Computed values

Within r2SCAN+rVV10, monoclinic NH4CH2NS2 [Cc] is found to have a mean electron effective mass of 2.00 m_e.
Within r2SCAN+SOC, monoclinic C18H19N [C2] is found to have a valence spin splitting of 0.00 meV and a conduction spin splitting of 0.00 meV.